Relaxed structures from a DFT study of Sc on Si's site at the Si core of the 90° Shockley partial in SiC (F-43m)

They can include metastable forms and reference structures, such as a clean host or a free molecule. Learned potentials proposed many of the starting structures, and made any amorphous part.

The defect in the dipole's cell (C288ScSi287, charge -1), relaxed in r2SCAN:
576
Lattice="15.0888 -15.1411 0.0158 16.9147 15.1411 -0.0209 0 0 12.3218" pbc="T T T"
Si 17.448 -12.282 0.011
C 12.055 -10.419 0.011
Si 13.837 -9.78 0.01
C 8.448 -7.877 0.019
C 13.828 -7.886 0.007
Si 15.611 -7.254 0.006
C 15.653 -5.364 0.006
C 20.93 -5.378 0.005
Si 22.702 -4.786 0.022
Si 6.579 -4.67 0.016
Si 17.438 -4.732 0.003
C 22.756 -2.9 0.024
C 27.841 -2.919 0.008
C 6.327 -2.83 0.017
C 12.23 -2.832 0.001
C 17.55 -2.843 0.001
Si 2.855 -2.194 0.013
Si 14.049 -2.205 0.003
C 2.596 -0.303 0.032
C 14.301 -0.318 0.003
Si 0.799 0.321 0.004
Si 5.991 0.418 0.01
C 16.279 2.21 -0.002
C 27.265 2.157 0.006
Si 18.079 2.842 -0.006
Si 29.042 2.828 -0.006
Si 12.816 2.886 -0.002
C 18.151 4.732 0.001
C 23.55 4.686 0.03
C 12.863 4.756 0.004
Si 25.353 5.338 0.006
Si 14.625 5.372 0.002
Si 19.948 5.355 0.005
C 9.338 7.241 -0.004
C 19.961 7.248 0.003
C 14.632 7.251 0.006
Si 11.102 7.848 0.019
Si 16.397 7.885 0
Si 21.75 7.888 0.009
C 11.08 9.712 0.047
C 16.356 9.772 -0.003
C 21.714 9.774 -0.001
Si 12.825 10.352 0.006
Si 18.121 10.409 -0.006
C 18.012 12.298 -0.014
Si 14.466 12.906 -0.017
Si 10.905 0.469 0.133
Si 23.544 2.761 0.066
Si 24.524 -2.324 0.17
C 25.056 -0.5 0.606
Si 8.773 0.522 1.153
C 26.589 -0.495 1.317
C 13.047 -12.938 1.548
C 14.737 -10.408 1.549
C 20.021 -10.351 1.535
Si 16.504 -9.77 1.548
C 16.493 -7.884 1.546
C 21.774 -7.878 1.537
Si 12.935 -7.257 1.55
Si 23.545 -7.294 1.549
Si 18.262 -7.247 1.544
C 18.297 -5.366 1.543
C 7.563 -5.282 1.548
Si 20.07 -4.751 1.545
Si 9.418 -4.674 1.539
Si 14.781 -4.731 1.548
C 20.156 -2.867 1.539
Si 16.707 -2.205 1.54
C 22.175 -0.38 1.489
C 16.943 -0.317 1.526
Si 18.765 0.313 1.498
Si 30.167 0.31 1.512
C 3.245 2.236 1.535
C 13.646 2.214 1.54
C 18.962 2.201 1.528
C 8.447 2.339 1.468
Si 15.422 2.846 1.539
Si 20.796 2.808 1.534
Si 4.963 2.923 1.518
Si 10.197 2.944 1.522
C 15.493 4.734 1.542
C 20.847 4.712 1.543
C 26.244 4.667 1.54
C 10.219 4.795 1.535
Si 6.691 5.405 1.506
Si 11.987 5.377 1.543
Si 17.272 5.367 1.541
C 17.286 7.257 1.542
Si 13.745 7.87 1.547
Si 19.068 7.891 1.541
C 13.71 9.747 1.549
C 19.031 9.785 1.538
Si 15.458 10.393 1.537
Si 20.812 10.437 1.537
C 15.361 12.278 1.526
Si 17.099 12.929 1.527
C 16.876 14.821 1.52
Si 14.809 -12.296 1.551
Si 11.134 -9.806 1.553
C 11.137 -7.895 1.55
Si 7.551 -7.215 1.559
C 12.98 -5.359 1.551
C 23.543 -5.446 1.558
Si 25.291 -4.84 1.625
C 3.776 -2.809 1.577
C 9.588 -2.823 1.608
C 14.9 -2.839 1.55
Si 21.929 -2.27 1.553
Si 26.964 -2.331 1.555
Si 11.378 -2.191 1.559
Si 5.563 -2.143 1.56
C 11.757 -0.314 1.591
C 5.3 -0.242 1.609
Si 3.462 0.347 1.567
Si 13.498 0.318 1.559
Si 26.268 2.73 1.553
Si 22.656 5.336 1.568
C 11.987 7.241 1.556
C 22.67 7.257 1.55
C 25.263 -2.996 1.714
C 24.383 2.109 1.657
Si 23.922 0.235 1.869
C 9.087 -0.277 2.887
Si 8.66 -2.125 3.031
C 29.271 -0.338 3.012
Si 21.344 0.271 3.019
Si 27.398 0.264 2.965
Si 7.572 2.952 3.013
C 7.574 4.807 3.041
C 15.706 -12.926 3.091
Si 17.456 -12.284 3.094
C 12.051 -10.427 3.09
C 17.391 -10.399 3.088
Si 13.834 -9.785 3.088
Si 19.144 -9.753 3.083
C 8.446 -7.884 3.098
C 13.829 -7.892 3.088
C 19.13 -7.882 3.084
Si 15.611 -7.257 3.086
Si 20.895 -7.272 3.079
Si 10.249 -7.246 3.097
C 15.656 -5.368 3.085
C 20.906 -5.414 3.084
C 10.283 -5.345 3.097
Si 22.671 -4.845 3.091
Si 12.101 -4.714 3.098
Si 17.438 -4.733 3.083
Si 6.66 -4.624 3.088
C 22.679 -3.019 3.089
C 27.844 -2.906 3.103
C 12.227 -2.816 3.121
C 17.548 -2.846 3.08
C 6.647 -2.663 3.082
Si 2.844 -2.197 3.097
Si 14.052 -2.199 3.101
Si 19.333 -2.221 3.077
C 2.605 -0.304 3.092
C 14.305 -0.311 3.112
C 19.552 -0.333 3.056
Si 0.812 0.323 3.073
Si 10.86 0.339 3.084
Si 16.108 0.322 3.085
C 11.013 2.234 3.058
C 16.286 2.211 3.078
C 21.659 2.159 3.097
C 27.24 2.162 3.066
C 5.814 2.36 3.064
Si 12.786 2.849 3.075
Si 18.087 2.842 3.073
Si 29.03 2.817 3.062
C 12.844 4.732 3.082
C 18.159 4.736 3.078
C 23.546 4.684 3.13
Si 25.353 5.333 3.087
Si 9.339 5.396 3.071
Si 14.615 5.359 3.082
Si 19.957 5.362 3.083
C 14.626 7.241 3.085
C 9.337 7.251 3.081
C 19.977 7.267 3.08
Si 11.105 7.843 3.101
Si 16.393 7.881 3.081
Si 21.774 7.913 3.085
C 11.089 9.697 3.129
C 16.354 9.768 3.078
C 21.762 9.835 3.076
Si 12.824 10.355 3.095
Si 18.118 10.407 3.076
C 18.005 12.295 3.073
Si 14.459 12.915 3.057
Si 5.999 0.504 3.204
Si 23.533 2.761 3.186
Si 24.359 -2.348 3.267
C 23.847 -0.513 3.731
Si 8.096 0.504 4.242
C 22.308 -0.5 4.404
C 26.731 -0.382 4.549
C 8.431 2.319 4.545
C 13.033 -12.942 4.623
Si 14.804 -12.303 4.628
C 14.733 -10.413 4.629
C 20.025 -10.36 4.63
Si 11.154 -9.788 4.634
Si 16.501 -9.774 4.627
C 11.151 -7.89 4.632
C 16.491 -7.888 4.626
C 21.776 -7.878 4.62
Si 12.943 -7.256 4.629
Si 18.259 -7.252 4.623
Si 23.545 -7.285 4.636
Si 7.549 -7.225 4.638
C 12.99 -5.363 4.629
C 18.293 -5.373 4.623
C 23.544 -5.429 4.644
C 7.555 -5.296 4.634
Si 20.065 -4.764 4.622
Si 9.379 -4.669 4.628
Si 14.789 -4.733 4.627
C 20.144 -2.89 4.62
C 3.803 -2.827 4.626
C 14.915 -2.845 4.631
C 9.418 -2.738 4.645
Si 21.912 -2.327 4.611
Si 26.957 -2.274 4.632
Si 16.715 -2.205 4.624
Si 5.58 -2.142 4.623
C 16.947 -0.318 4.621
Si 3.411 0.336 4.646
Si 13.437 0.335 4.646
Si 18.746 0.317 4.603
Si 30.147 0.307 4.572
C 3.247 2.231 4.621
C 13.636 2.219 4.62
C 18.951 2.207 4.617
Si 15.421 2.844 4.617
Si 20.776 2.823 4.621
Si 26.337 2.808 4.638
Si 4.973 2.911 4.618
Si 10.189 2.895 4.595
C 15.492 4.733 4.621
C 20.84 4.723 4.628
C 26.28 4.711 4.623
C 10.212 4.764 4.607
Si 22.649 5.347 4.65
Si 6.694 5.402 4.592
Si 11.98 5.365 4.625
Si 17.274 5.365 4.619
C 11.984 7.232 4.638
C 17.288 7.256 4.62
C 22.666 7.264 4.631
Si 13.745 7.864 4.627
Si 19.07 7.889 4.62
C 13.712 9.739 4.628
C 19.035 9.782 4.615
Si 15.458 10.394 4.617
Si 20.817 10.427 4.614
C 15.36 12.284 4.605
Si 17.099 12.931 4.606
C 16.877 14.823 4.586
Si 25.3 -4.829 4.683
C 25.277 -2.976 4.74
Si 11.317 -2.163 4.654
C 5.156 -0.279 4.679
C 11.578 -0.272 4.692
C 24.556 2.143 4.742
Si 24.987 0.26 4.954
C 7.821 -0.283 5.96
Si 21.517 0.263 6.049
Si 8.331 -2.14 6.097
C 19.641 -0.335 6.102
C 29.353 -0.342 6.127
Si 27.563 0.263 6.082
C 21.691 2.161 6.138
C 5.867 2.26 6.143
Si 7.583 2.932 6.098
C 7.574 4.791 6.125
Si 9.34 5.383 6.146
C 18.025 12.3 6.147
Si 14.463 12.905 6.144
C 15.703 -12.928 6.17
Si 17.453 -12.285 6.171
C 12.057 -10.425 6.172
C 17.391 -10.396 6.167
Si 13.838 -9.783 6.171
Si 19.144 -9.74 6.161
C 8.447 -7.878 6.18
C 13.831 -7.891 6.168
C 19.136 -7.866 6.162
Si 15.613 -7.257 6.167
Si 20.905 -7.252 6.16
Si 10.25 -7.245 6.167
C 15.659 -5.368 6.166
C 20.93 -5.378 6.166
C 10.285 -5.335 6.155
Si 22.701 -4.786 6.182
Si 6.607 -4.688 6.175
Si 12.104 -4.721 6.164
Si 17.442 -4.732 6.164
C 22.756 -2.9 6.184
C 27.839 -2.92 6.169
C 6.527 -2.799 6.171
C 12.218 -2.829 6.163
C 17.558 -2.844 6.161
Si 2.873 -2.194 6.174
Si 14.052 -2.202 6.163
Si 19.348 -2.219 6.152
C 2.606 -0.307 6.192
C 14.3 -0.316 6.163
Si 0.803 0.32 6.165
Si 16.097 0.322 6.151
Si 6.045 0.361 6.175
C 16.28 2.211 6.158
C 27.264 2.156 6.167
C 11.068 2.342 6.152
Si 18.08 2.844 6.155
Si 23.544 2.761 6.227
Si 29.042 2.825 6.155
Si 12.821 2.893 6.16
C 18.154 4.735 6.162
C 23.55 4.686 6.191
C 12.865 4.761 6.166
Si 25.353 5.336 6.167
Si 14.627 5.375 6.163
Si 19.951 5.359 6.166
C 9.338 7.24 6.157
C 14.634 7.253 6.167
C 19.967 7.257 6.164
Si 11.102 7.848 6.18
Si 16.399 7.887 6.161
Si 21.758 7.895 6.169
C 11.079 9.712 6.208
C 16.36 9.774 6.158
C 21.732 9.795 6.16
Si 12.824 10.352 6.167
Si 18.126 10.411 6.155
Si 24.524 -2.324 6.331
Si 10.911 0.494 6.298
C 25.055 -0.5 6.767
Si 8.809 0.503 7.33
C 26.588 -0.495 7.478
C 9.423 -2.73 7.591
C 8.443 2.321 7.622
C 13.048 -12.939 7.708
Si 14.81 -12.297 7.711
C 14.737 -10.409 7.71
C 20.025 -10.361 7.688
Si 11.135 -9.81 7.711
Si 16.504 -9.771 7.707
C 11.14 -7.901 7.704
C 16.494 -7.885 7.706
C 21.773 -7.877 7.695
Si 12.938 -7.261 7.707
Si 23.545 -7.295 7.71
Si 7.55 -7.222 7.724
Si 18.263 -7.247 7.703
C 12.985 -5.362 7.704
C 18.299 -5.366 7.704
C 23.542 -5.446 7.719
C 7.556 -5.291 7.713
Si 20.071 -4.751 7.706
Si 9.382 -4.662 7.671
Si 14.786 -4.732 7.704
C 20.158 -2.867 7.701
C 3.821 -2.808 7.719
C 14.91 -2.84 7.701
Si 21.929 -2.27 7.715
Si 26.963 -2.331 7.716
Si 11.36 -2.159 7.687
Si 16.714 -2.205 7.697
Si 5.616 -2.139 7.741
C 22.175 -0.379 7.65
C 16.945 -0.317 7.685
Si 3.471 0.344 7.723
Si 13.502 0.324 7.72
Si 18.766 0.313 7.658
Si 30.167 0.309 7.672
C 3.253 2.232 7.692
C 13.648 2.218 7.701
C 18.963 2.202 7.689
Si 26.268 2.73 7.714
Si 15.424 2.848 7.701
Si 20.796 2.809 7.695
Si 4.975 2.909 7.675
Si 10.196 2.941 7.685
C 15.495 4.736 7.703
C 20.848 4.713 7.705
C 26.244 4.667 7.701
C 10.216 4.793 7.698
Si 22.656 5.336 7.73
Si 6.691 5.407 7.664
Si 11.986 5.376 7.705
Si 17.274 5.369 7.702
C 11.987 7.24 7.717
C 17.29 7.26 7.702
C 22.669 7.258 7.712
Si 13.745 7.87 7.708
Si 19.072 7.895 7.703
C 13.71 9.747 7.709
C 19.039 9.79 7.698
Si 15.459 10.394 7.698
Si 20.823 10.437 7.7
C 15.361 12.279 7.683
Si 17.099 12.929 7.683
C 16.876 14.82 7.677
Si 25.291 -4.84 7.786
C 5.325 -0.251 7.771
C 11.759 -0.301 7.75
C 24.383 2.109 7.818
C 25.262 -2.997 7.876
Si 23.922 0.235 8.03
C 9.087 -0.267 9.062
Si 27.399 0.264 9.125
C 15.706 -12.926 9.248
C 17.391 -10.399 9.246
Si 13.835 -9.785 9.249
Si 19.144 -9.753 9.238
C 13.829 -7.892 9.247
C 19.131 -7.882 9.241
Si 15.611 -7.257 9.246
Si 20.895 -7.271 9.239
Si 10.249 -7.242 9.238
C 15.656 -5.368 9.244
C 20.906 -5.413 9.245
C 10.282 -5.337 9.215
Si 12.102 -4.712 9.24
Si 17.438 -4.733 9.243
C 12.231 -2.815 9.234
C 17.548 -2.846 9.24
Si 2.847 -2.196 9.246
Si 14.055 -2.199 9.24
Si 19.334 -2.221 9.238
Si 8.658 -2.112 9.182
C 2.604 -0.303 9.242
C 19.552 -0.333 9.217
C 29.272 -0.338 9.172
Si 0.811 0.323 9.229
Si 16.11 0.322 9.245
Si 21.344 0.271 9.18
C 11.014 2.235 9.22
C 16.287 2.212 9.238
C 27.24 2.163 9.226
C 5.809 2.367 9.228
Si 12.787 2.849 9.237
Si 18.087 2.842 9.234
Si 29.03 2.817 9.222
Si 7.568 2.959 9.167
C 12.845 4.732 9.244
C 18.159 4.736 9.239
C 7.572 4.813 9.197
Si 25.353 5.334 9.25
Si 9.338 5.398 9.233
Si 14.616 5.36 9.243
Si 19.957 5.362 9.244
C 14.626 7.242 9.246
C 9.337 7.253 9.242
C 19.977 7.267 9.243
Si 16.393 7.881 9.242
Si 21.774 7.914 9.25
C 16.354 9.768 9.238
C 21.763 9.836 9.241
Si 18.119 10.408 9.235
C 18.007 12.296 9.22
Si 14.46 12.915 9.217
Si 17.456 -12.284 9.251
C 12.052 -10.427 9.25
C 8.446 -7.881 9.26
Si 22.671 -4.845 9.253
Si 6.66 -4.621 9.265
C 22.679 -3.019 9.25
C 27.844 -2.905 9.263
C 6.65 -2.661 9.272
C 14.309 -0.311 9.269
Si 10.862 0.341 9.256
C 21.66 2.159 9.258
Si 23.533 2.762 9.347
C 23.547 4.685 9.291
Si 11.105 7.844 9.263
C 11.089 9.697 9.29
Si 12.824 10.356 9.255
Si 24.359 -2.348 9.428
Si 5.993 0.511 9.373
C 23.847 -0.513 9.892
Si 8.075 0.539 10.41
C 9.57 -2.808 10.633
C 22.308 -0.5 10.565
C 26.732 -0.381 10.71
Si 30.147 0.307 10.732
C 8.43 2.352 10.69
C 16.878 14.824 10.744
C 13.033 -12.941 10.784
Si 14.803 -12.301 10.789
C 14.733 -10.411 10.79
C 20.019 -10.347 10.786
Si 11.152 -9.783 10.791
Si 16.502 -9.773 10.787
C 11.148 -7.881 10.784
C 16.49 -7.887 10.787
C 21.776 -7.875 10.781
Si 12.941 -7.252 10.786
Si 18.259 -7.252 10.783
Si 23.545 -7.284 10.798
Si 7.55 -7.215 10.803
C 12.987 -5.359 10.781
C 18.292 -5.373 10.784
C 23.545 -5.428 10.805
C 7.562 -5.282 10.801
Si 20.064 -4.764 10.783
Si 25.301 -4.828 10.844
Si 9.41 -4.666 10.764
Si 14.785 -4.731 10.784
C 20.142 -2.891 10.782
C 3.764 -2.825 10.771
C 14.907 -2.843 10.783
Si 21.911 -2.327 10.772
Si 26.958 -2.273 10.793
Si 11.344 -2.187 10.782
Si 16.71 -2.205 10.781
Si 5.534 -2.139 10.809
C 5.13 -0.264 10.834
C 11.591 -0.285 10.847
C 16.946 -0.318 10.781
Si 3.396 0.342 10.801
Si 13.439 0.33 10.806
Si 18.746 0.317 10.764
C 3.236 2.237 10.78
C 13.636 2.216 10.78
C 18.951 2.206 10.778
Si 15.421 2.843 10.778
Si 20.776 2.823 10.782
Si 26.338 2.809 10.799
Si 4.959 2.929 10.777
Si 10.186 2.9 10.754
C 15.491 4.732 10.782
C 20.841 4.723 10.789
C 26.28 4.712 10.784
C 10.214 4.769 10.769
Si 22.65 5.348 10.811
Si 6.693 5.404 10.752
Si 11.981 5.367 10.786
Si 17.272 5.364 10.78
C 11.985 7.233 10.799
C 17.286 7.254 10.781
C 22.667 7.264 10.793
Si 13.745 7.864 10.788
Si 19.067 7.887 10.783
C 13.712 9.739 10.789
C 19.028 9.779 10.775
Si 15.458 10.394 10.777
Si 20.808 10.429 10.778
C 15.36 12.284 10.763
Si 17.1 12.931 10.762
C 25.278 -2.975 10.901
C 24.556 2.143 10.903
Si 24.988 0.261 11.115
C 7.714 -0.096 12.115
Si 21.516 0.262 12.21
Si 27.564 0.263 12.243
C 15.699 -12.926 12.332
C 17.39 -10.394 12.329
Si 19.142 -9.736 12.323
C 19.136 -7.863 12.324
Si 20.906 -7.252 12.322
Si 10.251 -7.24 12.327
C 10.294 -5.34 12.314
Si 12.106 -4.719 12.324
Si 19.344 -2.219 12.314
Sc 8.357 -2.122 12.271
C 19.639 -0.336 12.263
C 29.355 -0.341 12.288
Si 16.095 0.32 12.313
C 21.691 2.16 12.299
C 5.832 2.305 12.306
C 11.061 2.329 12.311
Si 7.571 2.931 12.256
C 7.572 4.794 12.287
Si 9.339 5.384 12.307
